PET-MAD gives V2NbC2 (R-3m, No. 166) (temperature: 1600) a spread in axial thermal expansivity (largest minus smallest) from 300 to 1600 K, by molecular dynamics with a foundation-model potential of 4.9 10⁻⁶/K.
PET-MAD gives Sc8ZrN6 (R-3) (temperature: 1600) a spread in axial thermal expansivity (largest minus smallest) from 300 to 1600 K, by molecular dynamics with a foundation-model potential of 2.5 10⁻⁶/K.
PET-MAD gives In2Ti2N (R-3m, No. 166) (temperature: 1600) a spread in axial thermal expansivity (largest minus smallest) from 300 to 1600 K, by molecular dynamics with a foundation-model potential of 0.9 10⁻⁶/K.